DFT results

With r2SCAN, we obtain for the complex formed by nitrogen substituting for oxygen and nitrogen substituting for oxygen in rhombohedral AlLaO3 [R-3c, No. 167] (charge 0) an avg. Bader charge (2 O sites, 3.2 Å from defect center) of -1.56 e, a Bader charge on a single La atom at 3.4 Å from the defect centre of 2.13 e, an avg. Bader charge (2 O sites, 3.4 Å from defect center) of -1.56 e, a Bader charge on a single O atom at 3.7 Å from the defect centre of -1.55 e, a Bader charge on a single O atom at 3.9 Å from the defect centre of -1.55 e and a Bader charge on a single La atom at 4.6 Å from the defect centre of 2.14 e.